Calculated properties

Q: What does DFT-PBEsol give for PtAgCuAl3 in Pmm2, No. 25?
A: The bulk modulus is 115 GPa.